r²SCAN+rVV10 predicts that RbYMnSe3 (space group Cmcm) has a net magnetic moment μ of 0.00 μ_B/atom.

r²SCAN+rVV10 predicts that CsPbBiI6 (space group P312) has an ab-plane effective electron mass of 1.8 m_0 and an electron effective mass along the c axis of 0.89 m_0.

r²SCAN gives WCo7 (space group P-6m2) a n(W 5d) per atom summed over filled states of 5.1, a barycentre of the filled part of the W 5d band referenced to the Fermi energy of -3.75 eV, a n(Co 3d) per atom summed over filled states of 7.8 and a barycentre of the filled part of the Co 3d band referenced to the Fermi energy of -2.48 eV.

r²SCAN+rVV10 gives Ba2CaPd3Sb4 (space group P-4m2) a n(Sb 5p) per atom summed over filled states of 4.0 and a barycentre of the filled part of the Sb 5p band referenced to the Fermi energy of -2.51 eV.

HSE06 gives Ni2FeTi3(PO4)6 (space group R3) a calculated E_gap of 0.94 eV.

r²SCAN gives Ba3Ir4Zn2 (space group C2/m) an absolute value of the spin moment μ_S at the Ir site (SOC included) of 0.21 μB and a net spin magnetic moment including spin–orbit interaction of 0.81 μB per formula unit.

HSE06 gives Bi2Ge3S6 (space group R3m) a calculated E_gap of 0.00 eV.

r²SCAN predicts that Rb4GeO4 (space group P21/c) has an elastic tensor component C11 of 58.6 GPa, an elastic tensor component C12 of 28.1 GPa, an elastic tensor component C13 of 26.1 GPa, an elastic tensor component C22 of 46.1 GPa, an elastic tensor component C23 of 9.3 GPa and an elastic tensor component C33 of 49.8 GPa.

r²SCAN+rVV10 gives Rb2LiSbS4 (space group Fddd) an effective mass of holes in the a direction of 1.1 m_0, an effective hole mass along the crystallographic c axis of 1.5 m_0 and a hole effective mass along the b axis of 5.3 m_0.

r²SCAN predicts that TbCuPb (space group P63mc) has an imaginary part of the interband dielectric function at 0.5 eV of 1.8, an imaginary part of the interband dielectric function at 0.75 eV of 4.7, an imaginary part of the interband dielectric function at 1 eV of 23, an imaginary part of the interband dielectric function at 1.25 eV of 18, an imaginary part of the interband dielectric function at 1.5 eV of 18 and an imaginary part of the interband dielectric function at 2 eV of 35.

HSE06 predicts that Ba2OI2 (space group Ibam) has a calculated minimum direct energy gap of 4.27 eV, a calculated E_g^SOC of 3.82 eV and a calculated lowest direct bandgap including spin-orbit interaction of 4.10 eV.

r²SCAN predicts that Gd2Al (space group Pnma) has a volume of 27.1 Å³ per atom.

HSE06 gives AgTa(PO4)2 (space group C2/m) a calculated minimum direct energy gap of 3.91 eV, a calculated E_g^SOC of 3.75 eV and a calculated lowest direct bandgap including spin-orbit interaction of 3.80 eV.

r²SCAN predicts that HfTe (space group P-6m2) has a Hf-site V_zz of 3.47 ×10²¹ V/m², an EFG asymmetry (Hf) of 0.00, a Hf NQCC (absolute value) of 282 MHz, a maximum hafnium nuclear quadrupole resonance (NQR) frequency of 60.5 MHz, a Te-site V_zz of 4.90 ×10²¹ V/m² and an EFG asymmetry (Te) of 0.00.

r²SCAN+rVV10 predicts that Ba2SrPt4Sb3 (space group P-4m2) has a volume of 25.1 Å³ per atom.

r²SCAN predicts that SrRhGa4 (space group Cmcm) has an imaginary part of the interband dielectric function at 0.5 eV of 109, an imaginary part of the interband dielectric function at 0.75 eV of 73, an imaginary part of the interband dielectric function at 1 eV of 43, an imaginary part of the interband dielectric function at 1.25 eV of 36, an imaginary part of the interband dielectric function at 1.5 eV of 28 and an imaginary part of the interband dielectric function at 2 eV of 19.

r²SCAN+rVV10 gives GdDyH2I4 (space group P-6m2) an in-plane (ab) hole effective mass of 1.4 m_0 and an effective hole mass along the crystallographic c axis of 0.94 m_0.

r²SCAN gives SrMgPtAg (space group R3m) an unscreened intraband plasma energy of 4.67 eV, a lowest of the three principal unscreened plasma energies of 3.63 eV, a lowest volume plasmon energy E_p of 6.73 eV, a plasmonic FOM (−Re ε/Im ε) at 633 nm of 0.88, a solar absorptance of an opaque sample of 37 % and a visible transmittance T_vis at a film thickness of 10 nm of 46 %.

r²SCAN+U predicts that K2TlPuCl6 (space group P21/c) has a Pu atomic magnetic moment μ(Pu) of 4.71 μB.

r²SCAN gives La2ScGa2 (space group C2/m) an elastic tensor component C44 of 38.1 GPa, an elastic tensor component C55 of 23.9 GPa, an elastic tensor component C66 of 40.4 GPa, an elastic tensor component C15 of -7.8 GPa, an elastic tensor component C25 of 2.1 GPa and an elastic tensor component C35 of -2.9 GPa.

r²SCAN predicts that PtGaF6 (space group P-1) has a mean net atomic charge of Pt from Bader analysis of 1.74 e, a mean net atomic charge of Ga from Bader analysis of 2.21 e and a mean net atomic charge of F from Bader analysis of -0.66 e.

r²SCAN predicts that Y5Pt2Ge5 (space group C2/m) has an average interband ε₂ between 800 and 2500 nm of 32.

r²SCAN gives MgZrHg2 (space group P4/mmm) a plasma energy of 5.48 eV, a root-mean-square Fermi velocity of 6.75 ×10⁵ m/s, a ρ_0 × λ of 11.6 ×10⁻¹⁶ Ω m², a min. plasma freq. of 4.88 eV, an ω_p,max of 5.75 eV and a resistivity × MFP along the best axis of 10.3 ×10⁻¹⁶ Ω m².

r²SCAN+rVV10 gives Pt2SeS3 (space group C2/m) a hull distance of 17 meV atom⁻¹, a crystal binding energy relative to isolated atoms of 4.46 eV atom⁻¹, a density ρ of 7.56 g/cm³ and a formation energy with SOC of -0.428 eV atom⁻¹.